| Formula | System | Method | Remark | ⁶⁷Zn quadrupolar coupling constant C_Q [MHz] |
|---|---|---|---|---|
| InGaZnO₄ quenched into the amorphous state at 270 K ps⁻¹ | Zn atom (bonded to 4 O; 3.84 Å from the defect) at an O vacancy holding two H (charge 0; as two H on metals; the missing O was bonded to 2 In and 2 Ga; nearest metals Ga at 1.8 Å, In at 2.1 Å, Ga at 2.4 Å, In at 2.5 Å and In at 3.6 Å) | HSE06 on r2SCAN geometries | such values missed their lab check; a learned potential made the glass | -20.0 |